Crystal	System	Method	Remark	Result
HCN adsorbed on Al-terminated D023-ZrAl₃(110)	-	rev-vdW-DF2	this method missed its lab check	adsorption energy E_ads (negative = bound) -1.88 eV; energy of formation from CH₄(g), NH₃(g) and H₂(g) 1.34 eV
SiH3(NMe2) adsorbed on hydroxylated monoclinic ZrO2(001), with 7.5 bridging OH per nm²	molecularly adsorbed at 0.93 per nm²	rev-vdW-DF2//r2SCAN+rVV10	not checked against measurements; at best metastable, as a reacted form is lower in r2SCAN+rVV10	adsorption energy (negative if bound) -0.69 eV
Al(CH₃)₃ on the Al-terminated (110) surface of Al₃Ta precovered with 8.6 Cl/nm²	A = 1.4 nm²	RPBE//rev-vdW-DF2	the same calculation in rev-vdW-DF2 missed its lab check on clean surfaces; the surface itself rearranges; the layer rearranges into a lower form than its reference; the layer has a lower arrangement that the search missed; may include a further rebuilding of the surface	adsorption energy E_ads (negative = bound) 0.19 eV
Al(CH₃CH(CH₂)CH₃)F₂ fragment on the aluminum-terminated NiAl(100) surface	-	RPBE//rev-vdW-DF2	the same calculation in rev-vdW-DF2 missed its lab check	adsorption energy E_ads (negative = bound) -1.75 eV; formation energy ΔEf with respect to solid aluminum and gaseous CH₄, HF and H₂ -1.14 eV